{"formula": "bare Si(001)-2×1 surface", "case": "reaction Si2H6(g) → SiH3* + SiH3* (dissociative adsorption; the two halves go to the two atoms of one dimer) at whichever two nearby dimer atoms give the lowest path (bare Si and bare Si), cell cross-section 2.36 nm² parallel to the surface", "xc": "RPBE//r2SCAN+rVV10", "remark": "not checked against measurements", "adsorption energy before reaction (negative if bound) [eV]": 0.14, "reaction energy (from the separated reactants to the product) [eV]": -1.76}
{"formula": "trimethylsilyl-passivated SiO2 (101) surface (α-cristobalite model) with 2.4 ≡Si-O-SiMe3 and 2.4 OH per nm²", "case": "etch step (*O)Si(CH3)3 + HCl(g) → (*O)SiCl(CH3)2 + CH4(g) (HCl replacing CH3), simulation cell with a 1.63 nm² cross-section parallel to the surface", "xc": "HSE06-D3(BJ)//r2SCAN+rVV10", "remark": "not checked against measurements", "adsorption energy before reaction (negative if bound) [eV]": -0.48, "reaction energy (from the separated reactants to the separated products) [eV]": -1.23, "reaction energy (from the separated reactants to the adsorbed products, before desorption) [eV]": -1.39, "desorption energy of the gaseous product [eV]": 0.16}
{"formula": "otherwise H-covered 4H-SiC(000-1)", "case": "reaction H(g) + CH3* → CH2* + H2(g) (abstraction by a radical) at a surface C atom, a neighbouring C bears H, 0.98 nm² cell", "xc": "r2SCAN+rVV10", "remark": "not checked against measurements", "adsorption energy before reaction (negative if bound) [eV]": -0.09, "reaction energy (from the separated reactants to the separated products) [eV]": -0.45, "reaction energy (from the separated reactants to the adsorbed products, before desorption) [eV]": -0.49, "desorption energy of the gaseous product [eV]": 0.05}
{"formula": "Ge(111), with one H on each top Ge atom", "case": "etch step (*Ge)3GeH + HF(g) → (*Ge)3GeF + H2(g) (HF replacing H), 1.25 nm² cell", "xc": "HSE06-D3(BJ)//r2SCAN+rVV10 with a CCSD(T) cluster correction", "remark": "not checked against measurements", "adsorption energy before reaction (negative if bound) [eV]": -0.09, "reaction energy (from the separated reactants to the separated products) [eV]": -0.24, "reaction energy (from the separated reactants to the adsorbed products, before desorption) [eV]": -0.30, "desorption energy of the gaseous product [eV]": 0.06}